Calculated properties

r2SCAN run on CsNiCl3-type CsCdBr3(10-10) surface, thickness t = 19.8 Å finished: valence band maximum below the vacuum level = 6.08 eV
PBEsol run on Pt2Mo-type MoNi2 (space group Immm), (001) surface, 7.6 Å film finished: average DOS within approximately ±0.2 eV of the Fermi level = 1.194 states/eV per atom
HSE06@PBE run on rhombohedral TlBiSeTe(11-20) surface (space group R3m), thickness t = 4.4 Å finished: computed direct gap E_g,dir = 1.828 eV
r2SCAN run on orthorhombic Si3GeSn2 (space group Imm2) finished: directionally averaged hole effective mass (harmonic mean) = 0.128 m0
revPBE run on orthorhombic GeC2O6 (space group C222) (remark: doubtful: it includes the strain energy of another functional's geometry) finished: enthalpy of formation = -0.74 eV/atom
HSE06 run on Ge4SSeTe2 (space group P21/m), sheet, 2 layers finished: electron affinity = 3.64 eV
PBEsol run on LiLu2Pt (space group Fm-3m), (110) surface, 9.6 Å film finished: computed energy gap = 0.00 eV
PET-MAD-S 1.6 (machine-learned potential) run on tetragonal ordered CdTe0.5Se0.5 (space group P-4m2) finished: V/N = 32.0 Å^3/atom
r2SCAN run on beta-Si3N4(0001) surface, thickness t = 7.3 Å (remark: doubtful: it includes the strain energy of another functional's geometry) finished: specific surface energy = 3.03 J/m^2 [observed: Si3N4 (phase not stated): mean surface energy 1.8 J/m² (clean powder surface)]
MACE-MPA-0 (machine-learned potential) run on monoclinic Hf2ZrSe3Te3 (space group Cm) (remark: doubtful: it includes the strain energy of another functional's geometry) finished: enthalpy of formation = -1.09 eV/atom
rev-vdW-DF2 run on trigonal Mg3ICl5 (space group P31m) finished: V/N = 24.9 Å^3/atom
PBEsol run on orthorhombic Bi2Se3 (bismuth selenide) (space group Pnma), (010) face, thickness t = 8.2 Å finished: mean nearest-neighbor separation = 2.709 Å, film thickness measured between the outermost atomic centers = 7.100 Å, shortest interatomic contact = 2.681 Å
revPBE run on tetragonal HfSnSi2O8 (space group I-4m2), neutral vacancy on the Sn sublattice (V(Sn)), 48-atom supercell, referenced to the pure elements (remark: doubtful: it includes the strain energy of another functional's geometry) finished: formation enthalpy = 10.74 eV
PBE+D3(BJ) run on monoclinic Hf2SnS2Se4 (space group Cm) finished: enthalpy of formation = -1.07 eV/atom
HSE06 run on InSbTe3, sheet (remark: doubtful) finished: valence band maximum below the vacuum level = 5.50 eV
PBEsol run on trigonal Ga2AlAs3 (gallium aluminum arsenide) (space group P3m1), (11-20) face, thickness t = 6.0 Å finished: electron affinity = 4.96 eV